formula, system, theory, result
the gas-phase oxidative addition Ru(CH2CHCH2)2 + CH4 → RuH(CH2CHCH2)2(CH3), -, ωB97M-V//ωB97X-D3(BJ), Eckart tunnelling factor κ at 100 °C for the highest TS 1.4; Eckart tunnelling factor κ at 200 °C for the highest TS 1.2; Eckart tunnelling factor κ at 300 °C for the highest TS 1.2; Eckart tunnelling factor κ at 400 °C for the highest TS 1.1
the gas-phase abstraction Ru(Me-amd)2(CO)2 + CH3 → Ru(CH3NC(CH2)NCH3)(Me-amd)(CO)2 + CH4, "Me-amd: N,N'-dimethylacetamidinate", ωB97M-V//ωB97X-D3(BJ), Eckart tunnelling factor κ at 100 °C for the highest TS 9.6; Eckart tunnelling factor κ at 200 °C for the highest TS 3.7; Eckart tunnelling factor κ at 300 °C for the highest TS 2.4; Eckart tunnelling factor κ at 400 °C for the highest TS 1.9
vapor-phase conversion of RuCl₄ and Al(C₂H₅)₃ into Ru(C₂H₅)Cl₃ and Al(C₂H₅)₂Cl by exchange of ligands, -, ωB97M-V//ωB97X-D3(BJ) (ωB97X-V for some structures), Eckart tunnelling factor κ at 100 °C for the highest TS 1; Eckart tunnelling factor κ at 200 °C for the highest TS 1; Eckart tunnelling factor κ at 300 °C for the highest TS 1; Eckart tunnelling factor κ at 400 °C for the highest TS 1
vapor-phase conversion of RuCl₄ and SiH(CH₃)₃ into RuHCl₃ and SiCl(CH₃)₃ by exchange of ligands, -, ωB97M-V//ωB97X-D3(BJ), Eckart tunnelling factor κ at 100 °C for the highest TS 1; Eckart tunnelling factor κ at 200 °C for the highest TS 1; Eckart tunnelling factor κ at 300 °C for the highest TS 1; Eckart tunnelling factor κ at 400 °C for the highest TS 1
protonolysis reaction TaHI₄(g) + H₂(g) → TaH₂I₃(g) + HI(g), -, ωB97M-V//ωB97X-D3(BJ), Eckart tunnelling factor κ at 100 °C for the highest TS 1.2; Eckart tunnelling factor κ at 200 °C for the highest TS 1.1; Eckart tunnelling factor κ at 300 °C for the highest TS 1.1; Eckart tunnelling factor κ at 400 °C for the highest TS 1.1
the gas-phase ligand exchange WCl6 + GeH4 → WHCl5 + GeH3Cl, -, ωB97M-V//ωB97X-D3(BJ), Eckart tunnelling factor κ at 100 °C for the highest TS 1; Eckart tunnelling factor κ at 200 °C for the highest TS 1; Eckart tunnelling factor κ at 300 °C for the highest TS 1; Eckart tunnelling factor κ at 400 °C for the highest TS 1
protonolysis reaction Ga(CH₃O)(CH₃)₂(g) + CH₃OH(g) → Ga(CH₃O)₂(CH₃)(g) + CH₄(g), -, ωB97M-V//ωB97X-D3(BJ), Eckart tunnelling factor κ at 100 °C for the highest TS 4.2; Eckart tunnelling factor κ at 200 °C for the highest TS 2.3; Eckart tunnelling factor κ at 300 °C for the highest TS 1.7; Eckart tunnelling factor κ at 400 °C for the highest TS 1.5
the gas-phase oxidative addition RhCl(CO) + HF → RhHClF(CO), -, ωB97M-V//ωB97X-D3(BJ), Eckart-barrier tunneling enhancement factor at the highest saddle point of the singlet route at 100 °C 2.2; Eckart-barrier tunneling enhancement factor at the highest saddle point of the singlet route at 200 °C 1.6; Eckart-barrier tunneling enhancement factor at the highest saddle point of the singlet route at 300 °C 1.4; Eckart-barrier tunneling enhancement factor at the highest saddle point of the singlet route at 400 °C 1.3
gas-phase reaction of PtCl₂(CO)₂ with HF giving the oxidative-addition product PtHCl₂F(CO)₂, -, ωB97M-V//ωB97X-D3(BJ), Eckart tunnelling factor κ at 100 °C for the highest TS 3.8; Eckart tunnelling factor κ at 200 °C for the highest TS 2.1; Eckart tunnelling factor κ at 300 °C for the highest TS 1.6; Eckart tunnelling factor κ at 400 °C for the highest TS 1.4
vapor-phase conversion of SiBr₄ and AlI₃ into SiBr₃I and AlBrI₂ by exchange of ligands, -, ωB97M-V//ωB97X-D3(BJ), Eckart tunnelling factor κ at 100 °C for the highest TS 1; Eckart tunnelling factor κ at 200 °C for the highest TS 1; Eckart tunnelling factor κ at 300 °C for the highest TS 1; Eckart tunnelling factor κ at 400 °C for the highest TS 1
gas-phase protolysis Cu(hfac)(cod) + HI → Cu(cod)I + Hhfac, "Hhfac: hexafluoroacetylacetone (enol), cod: 1,5-cyclooctadiene, hfac: hexafluoroacetylacetonate", ωB97M-V//ωB97X-D3(BJ), Eckart tunnelling factor κ at 100 °C for the highest TS 1; Eckart tunnelling factor κ at 200 °C for the highest TS 1; Eckart tunnelling factor κ at 300 °C for the highest TS 1; Eckart tunnelling factor κ at 400 °C for the highest TS 1
gas-phase conversion of ReCl₅ to Re(SiH₃)Cl₄ via silylation by Si₂H₆ with release of SiH₃Cl, -, ωB97M-V//ωB97X-D3(BJ) (ωB97X-V for some structures), Eckart tunnelling factor κ at 100 °C for the highest TS 1.1; Eckart tunnelling factor κ at 200 °C for the highest TS 1; Eckart tunnelling factor κ at 300 °C for the highest TS 1; Eckart tunnelling factor κ at 400 °C for the highest TS 1
homogeneous gas-phase ligand exchange Hf(N(CH₃)₂)4 + SiH₂I₂ → Hf(N(CH₃)₂)3I + SiH₂IN(CH₃)₂, -, ωB97M-V//ωB97X-D3(BJ), Eckart tunnelling factor κ at 100 °C for the highest TS 1; Eckart tunnelling factor κ at 200 °C for the highest TS 1; Eckart tunnelling factor κ at 300 °C for the highest TS 1; Eckart tunnelling factor κ at 400 °C for the highest TS 1
gas-phase protolysis Ru(C2H5)Cp(CO)2 + CH3CH2OH → Ru(CH3CH2O)Cp(CO)2 + C2H6, -, ωB97M-V//ωB97X-D3(BJ), Eckart tunnelling factor κ at 100 °C for the highest TS 2.2; Eckart tunnelling factor κ at 200 °C for the highest TS 1.6; Eckart tunnelling factor κ at 300 °C for the highest TS 1.4; Eckart tunnelling factor κ at 400 °C for the highest TS 1.2
protonolysis reaction BCl₃(g) + HBr(g) → BBrCl₂(g) + HCl(g), -, ωB97M-V//ωB97X-D3(BJ), Eckart tunnelling factor κ at 100 °C for the highest TS 1.8; Eckart tunnelling factor κ at 200 °C for the highest TS 1.4; Eckart tunnelling factor κ at 300 °C for the highest TS 1.3; Eckart tunnelling factor κ at 400 °C for the highest TS 1.2
gas-phase oxidative addition Rh(EtCp)(CO) + CH3OH → RhH(CH3O)(EtCp)(CO), -, ωB97M-V//ωB97X-D3(BJ), Eckart tunnelling factor κ at 100 °C for the highest TS 2.1; Eckart tunnelling factor κ at 200 °C for the highest TS 1.6; Eckart tunnelling factor κ at 300 °C for the highest TS 1.4; Eckart tunnelling factor κ at 400 °C for the highest TS 1.3